hexagonal Ti$_{5}$Sb$_{3}$N (space group P6$_{3}$/mcm) / r2SCAN meta-GGA / saturation magnetization 0.045 T / P(E$_{F}$) -28 %
Ti6In2N (space group I4/mmm) / r2SCAN meta-GGA / saturation magnetization 0.22 T / P(E$_{F}$) -53 %
Ni6RhZn (space group P4/mmm) / r2SCAN meta-GGA / saturation magnetization 0.62 T / P(E$_{F}$) -54 %
orthorhombic Y$_{4}$GaSi$_{3}$ (space group Pmm2) / r2SCAN meta-GGA / saturation magnetization 0.006 T / P(E$_{F}$) 4 %
trigonal Sc$_{3}$InCN (space group P$\bar{3}$m1) / r2SCAN meta-GGA / saturation magnetization 0.030 T / P(E$_{F}$) -31 %
rhombohedral Yb$_{2}$(CN$_{2}$)$_{3}$ (space group R$\bar{3}$c) / r2SCAN meta-GGA / saturation magnetization 0.14 T
monoclinic K$_{3}$Np$_{2}$PuSe$_{6}$ (space group C2/m) / r²SCAN+rVV10 / saturation magnetization 0.42 T
tetragonal V$_{3}$FeRu$_{2}$ (space group P4/mmm) / r2SCAN meta-GGA / saturation magnetization 0.10 T / P(E$_{F}$) -10 %
Mg2NiCr3S8 (space group R-3m) / r2SCAN meta-GGA / saturation magnetization 0.36 T / P(E$_{F}$) -100 %
tetragonal ScHf$_{3}$Cu$_{2}$ (space group P4mm) / r2SCAN meta-GGA / saturation magnetization 0.028 T / P(E$_{F}$) -23 %
rhombohedral TlNi$_{2}$IrO$_{6}$ (space group R3) / r²SCAN+U / saturation magnetization 0.21 T / P(E$_{F}$) 100 %
hexagonal Cr$_{5}$Ge$_{3}$B (space group P6$_{3}$/mcm) / r2SCAN meta-GGA / saturation magnetization 0.80 T / P(E$_{F}$) 46 %